| compound | space group | theory | density [g/cm³] | energy above competing phases [meV/atom] |
|---|---|---|---|---|
| monoclinic Cu2ZnNiO4 | #12 | r2SCAN+U | 6.67 | 64 |